First-principles data

compound	system	method	remark	C_Q(⁶⁷Zn) [MHz]
amorphous InGaZnO4	Zn atom (bonded to 4 O; 3.99 Å from the defect) at an O vacancy (charge +2; the missing O was bonded to 1 Ga and 2 Zn; nearest metals Zn at 2.0 Å, Zn at 2.0 Å, Ga at 2.6 Å, Ga at 2.9 Å and In at 3.7 Å)	HSE06 on r2SCAN geometries	such values missed their lab check; a learned potential made the glass; includes a lasting rearrangement of the glass	-17.4
amorphous In-Ga-Zn oxide (In:Ga:Zn = 1:1:2)	Zn atom (bonded to 5 O at 1.92 to 2.23 Å), defect-free, quenched sample 2	LAK on r2SCAN geometries	such values missed their lab check; a learned potential made the glass	-18.3